At the r2SCAN-D4//ωB97X-D3(BJ) level, gaseous SeCl(NEt2) (name: chloro(diethylamido)selenium) (remark: not checked against measurements; the ion is at best metastable) shows an IE_ad of 7.74 eV.
According to PBE0-D3(BJ)//ωB97X-D3(BJ), gaseous TeH(NiPr2) (name: (diisopropylamido)hydridotellurium) (remark: not checked against measurements; the ion is at best metastable) has an IE_ad of 6.97 eV.
According to B2GP-PLYP-D3(BJ)//ωB97X-D3(BJ), gaseous MoCl4(NMe2) (name: tetrachloro(dimethylamido)molybdenum) (remark: not checked against measurements; spin-contaminated; the ion is at best metastable) has an IE_ad of 7.77 eV.
At the ωB97M-V//ωB97X-D3(BJ) level, gaseous Sc(NH2)(OiPr) (name: amido(isopropoxo)scandium) (remark: not checked against measurements) shows an IE_ad of 5.58 eV.
At the CCSD(T)//ωB97X-D3(BJ) level, gaseous GeCl2(OiPr) (name: dichloro(isopropoxo)germanium) (remark: not checked against measurements; the ion is at best metastable) shows an IE_ad of 7.77 eV.
At the B2GP-PLYP-D3(BJ)//ωB97X-D3(BJ) level, gaseous V(O)Et3 (name: triethyloxovanadium) (remark: not checked against measurements) shows an adiabatic IP (cation undergoes rearrangement) of 6.62 eV, an EA (vertical) of 0.27 eV, an AEA of 0.99 eV and a vertical photodetachment energy of the anion of 1.32 eV.
According to CCSD(T)//ωB97X-D3(BJ), gaseous CrOF4 (name: tetrafluorooxochromium) (remark: not checked against measurements; a large triples correction) has an adiabatic IP (cation undergoes rearrangement) of 13.56 eV, an EA (vertical) of 4.97 eV, an AEA of 5.36 eV and a vertical photodetachment energy of the anion of 5.60 eV.
At the ωB97M-V//ωB97X-D3(BJ) level, gaseous ScPhCl (name: chloro(phenyl)scandium) (remark: not checked against measurements) shows an IE_ad of 6.15 eV.
At the ωB97M-V//ωB97X-D3(BJ) level, gaseous ScH(tBu) (name: (tert-butyl)hydridoscandium) (remark: not checked against measurements) shows an IE_ad of 5.56 eV.
According to ωB97M-V//ωB97X-D3(BJ), gaseous Ti(SiH3)(NMe2)2 (name: bis(dimethylamido)(silyl)titanium) (remark: not checked against measurements; a ground state's spin is unsure) has an adiabatic IP (cation undergoes rearrangement) of 5.98 eV.
At the ωB97M-V//ωB97X-D3(BJ) level, gaseous GaCl2(hmds) (name: (bis(trimethylsilyl)amido)dichlorogallium) (remark: not checked against measurements) shows an IE_ad of 8.44 eV, an AEA of 1.44 eV and a vertical photodetachment energy of the anion of 2.91 eV.
At the CCSD(T)//ωB97X-D3(BJ) level, gaseous ZrCl4(C2H4) (name: tetrachloro(ethylene)zirconium) (remark: not checked against measurements; DFT may falsely share the charge between the ion's pieces) shows an ionization energy (adiabatic, cation in loosely held pieces) of 9.93 eV.
At the PBE0-D3(BJ)//ωB97X-D3(BJ) level, gaseous GeCl2(NMe2) (name: dichloro(dimethylamido)germanium) (remark: not checked against measurements; the ion is at best metastable) shows an IE_ad of 7.42 eV.
At the ωB97M-V//ωB97X-D3(BJ) level, gaseous InMe(iPr-amd) (name: (N,N'-diisopropylacetamidinato)(methyl)indium) (remark: not checked against measurements) shows an IE_ad of 5.25 eV.
According to ωB97M-V//ωB97X-D3(BJ), gaseous ScEt(OH) (name: ethyl(hydroxo)scandium) (remark: not checked against measurements) has an IE_ad of 5.57 eV.